DFT results

formula; space group; case; functional; result
BeAg2SnSe4; I-4; -; HSE06; formation energy -0.5 eV per atom
YHfZn4; P4/mmm; on the lattice of YHfCu4; r²SCAN; resistivity times mean free path, ρλ (along c) 9.051 10⁻¹⁶ Ω m²